rhombohedral AgCa2LiCl6 (space group R3), +1% (0001) biaxial strain; r2SCAN; computed smallest direct gap 4.292 eV
tetragonal TaNaF6 (space group P4_2/mcm); WC; computed smallest direct gap 6.110 eV